Calculated properties

## tetragonal Cs4RbCuO2Se (space group #123)
r2SCAN+rVV10 results
density-of-states mass of conduction electrons: 0.63 m0
conduction band effective density of states Nc at 300 K: 1.3e+19 cm⁻³
gap to the next-higher conduction band: 0.98 eV
effective mass of a hole (m*h): 2.7 m0
hole DOS mass mdh: 9.0 m0
Nv at 300 K: 6.8e+20 cm⁻³

## orthorhombic BaMg2As2 (space group #70)
r2SCAN+rVV10 results
density-of-states mass of conduction electrons: 0.40 m0
conduction band effective density of states Nc at 300 K: 6.2e+18 cm⁻³
gap to the next-higher conduction band: 0.75 eV
effective mass of a hole (m*h): 0.58 m0
hole DOS mass mdh: 1.3 m0
Nv at 300 K: 3.6e+19 cm⁻³

## rhombohedral AgBiP2Se6 (space group #148)
r2SCAN+rVV10 results
density-of-states mass of conduction electrons: 0.40 m0
conduction band effective density of states Nc at 300 K: 6.4e+18 cm⁻³
gap to the next-higher conduction band: 0.16 eV
effective mass of a hole (m*h): 1.9 m0
hole DOS mass mdh: 5.4 m0
Nv at 300 K: 3.1e+20 cm⁻³

## monoclinic NaTl2PaBr8 (space group #10)
r2SCAN+rVV10 results
density-of-states mass of conduction electrons: 27 m0
conduction band effective density of states Nc at 300 K: 3.5e+21 cm⁻³
gap to the next-higher conduction band: 0.20 eV
effective mass of a hole (m*h): 2.5 m0
hole DOS mass mdh: 3.0 m0
Nv at 300 K: 1.3e+20 cm⁻³